Computed values

crystal, space group, system, functional, calculated minimum direct band gap [eV]
LiGaSn2O6, R3, -, PBEsol, 2.266
ordered Ga0.4Al0.6P, "R3m, no. 160", P = 2 GPa, HSE06, 2.989